DFT results

Task: estimate the DFT-PBEsol result for the (001) surface plane of Y2Pt6Al in C2/m, monoclinic (12.0 Å film).
Answer: surface energy per unit area 1.1 J m-2